1. tetragonal GaPt12Y3 (space group P4/mmm, no. 123), neutral V(Pt) (site 4 of 5), 32-atom cell: r2SCAN mean outward displacement of first-shell atoms from the defect site -0.025 Å, largest displacement of a host atom 0.117 Å